Computed values

compound; space group; case; theory; remark; result
oxygen vacancy near the a-Hf0.5Zr0.5O2/a-SiO2 interface; -; 1.9 Å into the amorphous SiO2 from interface 1, total charge 0, reaction: Si-Si + H2 → Si-H + H-Si; HSE06; "one path at one site in one model; may include a change elsewhere in the stack; not checked against measurements"; "energy change from the isolated neutral site and gaseous H2 to the initial state 0.12 eV; ETS − E(site⁰) − E(H2, gas) 2.88 eV; final-state energy on the reaction path, measured from the unreacted neutral site and isolated H2 0.69 eV"
clean m-HfO2(-111); -; "C atom (bonded to H and 2 C; one of 2 alike) of intact adsorbed thiophene, coverage 0.76 per nm²"; HSE06 ΔSCF on r²SCAN+rVV10 geometries; not checked against measurements; core-level C 1s binding-energy shift (relative to C bonded to H and 2 C in gaseous thiophene) -0.13 eV
bare α-quartz SiO2(0001), closed by siloxane bridges; -; "etch step (*O)2SiF2 + HCl(g) → (*O)SiClF2 + *OH (HCl breaking the Si-O back bond; once the site has reacted with 2 HF), 1.44 nm² cell"; rev-vdW-DF2//r²SCAN+rVV10; not checked against measurements; "adsorption energy of the pre-reaction complex (negative if exothermic) -0.21 eV; reaction energy ΔEr (product relative to isolated reactants) 0.17 eV; product energy relative to the separated reactants at the best site found -0.09 eV"
the aqueous equilibrium [Fe(C4H5O6)(H2O)4]⁺ ⇌ [Fe(C4H4O6)(H2O)3] + H2O + H⁺; -; ligand, in any protonation state: L-tartrate; LC-ωPBE-D3(BJ)/SMD//B3LYP-D4 with no outer waters and a literature proton hydration energy; "the same calculation in ωB97M-V/SMD missed its lab check; the method's mean absolute error on like measurements is 4.1 log units"; acid dissociation exponent at 25 °C 1.2
4H-carborundum; -; vanadium atom occupying a Si lattice site complexed with a B atom occupying a C lattice site, 4H polytype, charge -1, spin 1/2, on the quasi-cubic site of C and the quasi-cubic site of Si, about Cs symmetry, nucleus: V with 3 C at 1.97 to 1.98 Å and 1 B at 2.00 Å, part of the defect and with the most spin; PBEsol on HSE06 geometries; "not checked against measurements; a mean over unlike nuclei or directions; sensitive to the k-mesh"; vanadium-51 quadrupolar coupling CQ -4.81 MHz
HfSiO4; I41/amd; Si on Hf's site next to a vacancy of Hf, charge 0, spin 1, about C1 symmetry, nucleus: Hf with 8 O at 1.99 to 2.37 Å, 2.37 Å from the atom with the most spin; HSE06; the isotropic part lacks core polarization; "smallest-magnitude principal value of the ¹⁷⁷Hf hyperfine tensor -5.49 MHz; hafnium-177 hyperfine interaction tensor eigenvalue with the middle absolute value -5.66 MHz; hafnium-177 hyperfine interaction tensor eigenvalue farthest from zero -6.33 MHz"
the reaction TaF5* + Al* → TaF4* + AlF* on Al-terminated Al3Ta(110) precovered with 17.2 Al per nm²; -; 1.4 nm² cell; harmonic transition-state theory on rev-vdW-DF2; "this method missed its lab check on clean surfaces' barriers; the barrier may be too low, as DFT didn't follow the whole path; a lower minimum lies just before the saddle; DFT didn't follow the whole path; may be too fast, as any rise to the separated fragments isn't counted"; "log10(kf/s⁻¹) at 200 °C, per site at unit coverages 8.3; log10(kf/s⁻¹) at 300 °C, per site at unit coverages 8.9; log10(kf/s⁻¹) at 400 °C, per site at unit coverages 9.4"
wurtzite gallium mononitride; P63mc, #186; Ce atom occupying a Ga lattice site, charge +1, no free-carrier scattering, averaged over directions; PBEsol (partly with r²SCAN force constants) + T-matrix and Boltzmann transport; "the same calculation in r2SCAN missed its lab check on dopants that give free carriers; the defect's scattering is probably a little low"; "lattice thermal conductivity (LTC) with 1 × 10^17 defects/cm^3 at T = 300 K 223 W m⁻¹ K⁻¹; phononic thermal conductivity at 300 K with 1 × 10¹⁸ defects per cubic centimeter 211 W m⁻¹ K⁻¹; 300 K lattice thermal conductivity at a defect density of 1E19 cm-3 168 W m⁻¹ K⁻¹; κL at 300 K with 1 × 10²⁰ defects/cm³ 83.2 W m⁻¹ K⁻¹; 300 K lattice thermal conductivity at a defect density of 1E21 cm-3 23.9 W m⁻¹ K⁻¹"
reaction TiBr4* → TiBr3* + Br* on Al-terminated γ-TiAl(110) precovered with 8.8 CH3 per nm²; -; 1.37 nm² cell; rev-vdW-DF2; "this method missed its lab check on clean surfaces' barriers; the surface itself rearranges; counts from the reactant's rearranged layer; the top may be too high, as its layer is in a higher form than the reactant's; the search may have missed a lower arrangement of the layer; may include a further rebuilding of the surface; the layer is metastable; only an estimate, as no saddle converged; it binds differently on the clean surface"; coverage-induced shift of the transition-state energy from its clean-surface value, both relative to the gas phase 2.35 eV
a single Ag adatom at a B step (with a triangular microfacet) of Zr(0001); -; -; PBEsol; the same calculation in r2SCAN+rVV10 missed its lab check on barriers; "activation energy for adatom hopping on the upper terrace 0.040 eV; Ed for hopping along the lower side of the step edge 0.260 eV; Ea for step descent by hopping (initial state at the upper step edge) 0.669 eV; step-edge (Ehrlich–Schwoebel) barrier for interlayer hopping, descent saddle minus terrace saddle 0.707 eV; Eex for descent of the step (from the upper edge) 0.368 eV; Ehrlich–Schwoebel barrier for exchange (step-descent saddle energy minus terrace saddle energy) 0.406 eV"
B diffusion along the (10-12)[1-210] symmetric tilt grain boundary in hcp Ru; -; -; PBEsol; the same calculation in r2SCAN missed its lab check; E_seg relative to the most stable bulk Ru site (negative = bound) -1.01 eV
an O vacancy near the interface of amorphous La2O3 on amorphous SiO2; -; 0.3 Å into the amorphous SiO2 from interface 1, total charge 0, reaction: the O vacancy + H2 → 2 H on its cations; r2SCAN; "one path at one site in one model; the H2 is bound to the site; the start is hardly a minimum; only H's modes are counted, with one too many at the saddle; not checked against measurements"; "ZPE correction to the forward barrier (H) -0.013 eV; ZPE correction to the forward barrier (D) -0.009 eV; zero-point shift of the backward barrier, protium -0.006 eV; zero-point contribution to the barrier of the back reaction with deuterium -0.004 eV; reaction ZPE change, products minus reactants, with ¹H -0.007 eV; zero-point energy correction to the reaction energy, with deuterium -0.005 eV"